{"compound": "(111) Ti6CSb2 surface", "space_group": "Fm-3m", "system": "4.8 Å thick", "method": "HSE06 hybrid DFT", "remark": "doubtful", "theoretical smallest direct gap [eV]": 0.299}
{"compound": "FeB2O4", "space_group": "C2/c", "system": "aluminum-on-iron substitution, sublattice concentration 1/4", "method": "r2SCAN meta-GGA", "remark": "not the ground state", "lattice constant a [Å]": 9.526, "lattice constant b [Å]": 5.486, "lattice constant c [Å]": 4.420, "mean distance from the doped site to its 6 nearest neighbours [Å]": 2.047, "change in volume per atom [%]": -1.429}
{"compound": "Ta8Zn", "system": "thin (110)-oriented layer, thickness: approx. 14 Å", "method": "HISS", "work function [eV]": 5.19}
{"compound": "Sc4Ru3Co", "space_group": "I4/mmm", "system": "neutral H interstitial, 32-atom cell, from the pure elements", "method": "HSE06 hybrid DFT", "remark": "doubtful: it includes the strain energy of another functional's geometry", "formation energy [eV]": -0.93}
{"compound": "WHg2TlF6", "space_group": "Immm", "method": "DFT (PBEsol)", "formation energy [eV/atom]": -1.82}
{"compound": "In2Al", "space_group": "C2/c", "method": "TASK", "remark": "doubtful", "density of states within about 0.4 eV of the Fermi level [states/eV per atom]": 0.370}
{"compound": "Mg5Ag5Zn2", "space_group": "C2/m", "system": "neutral vacancy on the silver sublattice (13-fold site), 36-atom supercell, elemental reference states", "method": "optB88-vdW", "remark": "doubtful: it includes the strain energy of another functional's geometry", "formation energy [eV]": 0.66}
{"compound": "Zn3PBrI2", "space_group": "Pm", "system": "neutral vacancy on the iodine sublattice (3-fold site), supercell of 28 atoms", "method": "SOGGA11", "net spin moment of the cell [μB]": 1, "largest spin moment on one atom [μB]": 0.121}
{"compound": "YSc2N3", "space_group": "P-3m1", "system": "hafnium-on-scandium substitution, sublattice concentration 1/8", "method": "r2SCAN meta-GGA", "density of states within about 0.4 eV of the Fermi level [states/eV per atom]": 0.089}
{"compound": "Sc8Si3Te4Se", "space_group": "R-3m", "system": "neutral antisite tellurium on the silicon sublattice, supercell of 32 atoms", "method": "GAM", "density of states within about 0.4 eV of the Fermi level [states/eV per atom]": 0.415}
{"compound": "(11-20) CaPdSeO6 surface", "space_group": "P312", "system": "10.0 Å thick", "method": "r2SCAN meta-GGA", "surface energy [J/m2]": 1.43}
{"compound": "YScPd2", "space_group": "P4/mmm", "method": "PBEsol+DMFT", "largest lasting moment of a d shell in the paramagnet [μB]": 0.000, "largest instantaneous moment of a d shell [μB]": 0.738, "mass enhancement of the quasiparticles": 1.006}
{"compound": "CsLiCd3O4", "space_group": "Cm", "system": "neutral vacancy on the oxygen sublattice (site 3 of 4), 27-atom supercell, elemental reference states", "method": "DFT (PBEsol)", "formation energy [eV]": 2.98}
{"compound": "In2Al2PAs3", "space_group": "Amm2", "system": "tin-on-arsenic substitution (site 1 of 2), sublattice concentration 1/12", "method": "DD-RSH-CAM", "theoretical widest gap near the Fermi level [eV]": 0.552, "theoretical gap between filled and empty levels [eV]": 0.000}
{"compound": "(001) Ti6CN2 surface", "space_group": "P4_2/mnm", "system": "9.1 Å thick", "method": "DFT (PBEsol)", "surface energy [J/m2]": 2.97}
{"compound": "Cr3Rh4", "space_group": "I4/mmm", "system": "(100) surface, 6.6 Å film", "method": "PET-OMat-S (machine-learned potential)", "surface energy [J/m2]": 2.37}